Computed values

Ag6Au2Al in #71 by HSE → computed bandgap energy 0.00 eV
Rb3AlF6 in I4/m, neutral Rb vacancy (8-fold site), 30-atom cell, from the pure elements by GGA-PBEsol → defect formation enthalpy ΔH_f 6.18 eV
Cs2Te3 in #71 by PET-MAD-S 1.6 (machine-learned potential) (remark: without LO-TO splitting) → maximum zone-center phonon frequency (no LO-TO splitting) 120 cm⁻¹
Sr4GeTeI2 in #10 by TPSSh → computed widest DOS gap near the Fermi level E_F 0.635 eV, computed highest occupied to lowest unoccupied eigenvalue gap 0.635 eV
RbLi2InCl6 in #148 by GGA-PBEsol → lowest optical phonon frequency at Γ (imaginary shown as negative) 46.86 cm⁻¹
Ti4N5 (100) surface in #87, 13.2 Å film by r²SCAN → E_surf 1.54 J m-2
CdZn2S3 (100) surface in #44, 7.7 Å film by HSE → E_surf 0.42 J m-2
AlB7N4P4 in #8, two-dimensional crystal, 2 layers by HSE06+D3(BJ) → DOS within ~0.2 eV of E_F 0.042 states/eV per atom
Sc4TeSe3 in #221 by rMS-RPBEl → average volume per atom 22.2 Å^3/atom
Ti2RuSi2, film with its surfaces parallel to the (100) planes, about 9 Å thick (on the ordered crystal's own axes), with Ta for the outermost Ti by rev-vdW-DF2 → DOS within ~0.2 eV of E_F 0.516 states/eV per atom
pyrochlore Lu2Ir2O7, V_O^× (next to 2 Ir), 44-atom cell by r²SCAN → DOS within ~0.4 eV of E_F 0.469 states/eV per atom
Ca4AlSn3 in #140 by PET-OMat-S (machine-learned potential) → G_H 24.43 GPa, Hill-averaged Young's modulus 60.44 GPa, stiffness matrix element C11 63.74 GPa, stiffness matrix element C12 30.14 GPa, stiffness matrix element C13 17.88 GPa, stiffness matrix element C33 85.65 GPa
NbPtS2Se2 in #6, two-dimensional crystal, 5 layers by optB88-vdW → DOS within ~0.2 eV of E_F 0.537 states/eV per atom
InGa3P3Sb in #6 by GGA-PBEsol → G_H 37.40 GPa, Hill-averaged Young's modulus 94.74 GPa, Poisson's ratio (Voigt–Reuss–Hill average) 0.267, Vickers hardness H_V from an empirical formula 5.648 GPa, isotropic aggregate V_P 4.962 km/s, transverse wave speed c_T in a polycrystalline solid 2.800 km/s
Al3NP2 in P63mc by HSE → computed widest DOS gap near the Fermi level E_F 0.938 eV, computed highest occupied to lowest unoccupied eigenvalue gap 0.938 eV
La8Sb5S3 in #166 by r²SCAN → bulk modulus B_0 63 GPa
Hf3Zr2S5Se5 in #8, two-dimensional crystal, 2 layers by HSE06+D3(BJ) → ionization potential 6.36 eV
GdAuSn (10-10) surface in #186, 12.1 Å film by GGA-PBEsol → DOS within ~0.2 eV of E_F 0.516 states/eV per atom, spin polarisation in the vicinity of the Fermi level 16.05 %, largest atomic spin magnetic moment 7.019 μB
Mg4ScZn5 in P4/mmm by PET-OMat-S (machine-learned potential) → average volume per atom 18.1 Å^3/atom
Cd2HgZn2Se5 in R3m, (11-20) surface, 6.3 Å film by HSE → average nearest-neighbor distance ⟨d_NN⟩ 2.516 Å, film thickness measured between the outermost atomic centers 4.758 Å, shortest nearest-neighbor distance 2.395 Å
Sc2Se2Te (100) surface in #71, 7.8 Å film by GGA-PBEsol → ionization potential 4.83 eV
NiAu2Sn4 (001) surface in #12, 17.3 Å film by N12 (remark: doubtful: it includes the strain energy of another functional's geometry) → E_surf 0.77 J m-2
TeAsI in #11, two-dimensional crystal, 1 layer by PBEsol+D3(BJ) → ionization potential 5.48 eV
Mg5PdAl in #123 by HSE → DOS within ~0.4 eV of E_F 0.300 states/eV per atom
Hf2ZrC2 in #166, Sc_Zr, 1 in 7 by GGA-PBEsol → DOS within ~0.4 eV of E_F 0.489 states/eV per atom
Pb4SnSSe4 in C2/m, (010) surface, 6.4 Å film by HISS → computed bandgap energy 0.00 eV
Cs2Tl3Br5 in C2/m, In substituting for Tl (6-fold site), 1 in 9 by r²SCAN → length of lattice vector a 17.52 Å, lattice parameter b 4.780 Å, c-axis length 12.45 Å, mean distance between the dopant and its 6 nearest neighbours 3.358 Å, ΔV/V (per-atom volumes) -0.157 %
In3Ga2Al3P8 in #6 by DD-r²SCANH → computed widest DOS gap near the Fermi level E_F 2.173 eV, computed highest occupied to lowest unoccupied eigenvalue gap 2.173 eV
CaLa2Pt2 in P4/mbm, (101) surface, 14.4 Å film by r²SCAN → DOS within ~0.2 eV of E_F 0.846 states/eV per atom
hexagonal Sb2Te in P-3m1 by optPBE-vdW (remark: doubtful) → DOS within ~0.4 eV of E_F 0.160 states/eV per atom
rock salt InAs (110) surface in #225, 12.0 Å film by vdW-DF-cx → work function φ 4.76 eV; vs observed: InAs (F-43m): work function 4.9 eV (single crystal, (110) face, n-type)
MgRh2PdB in P4/mmm, neutral B-on-Pd antisite, 30-atom cell, from the pure elements by PET-OMat-S (machine-learned potential) → defect formation enthalpy ΔH_f 0.62 eV